## bilayer of GaSe-type Ga2SSe (Se-Ga-Ga-S from the bottom) on PtSe2 in AbC BaaB stacking, stacking listed bottom to top, anions in uppercase, layers strained to a common in-plane lattice constant
r²SCAN+rVV10 results
remark: not checked against measurements
energy relative to AbC AccA stacking: -3.49 meV per unit cell
d_int (distance between the layers' facing atomic planes): 3.204 Å
ΔV (top vacuum − bottom vacuum): -111.9 mV
interlayer shear mode frequency in the rigid-layer approximation: 14.5 cm⁻¹
wavenumber of the rigid-layer breathing mode: 25.5 cm⁻¹
net electron gain of the top layer from the bottom layer: -2.76 ×10¹² cm⁻²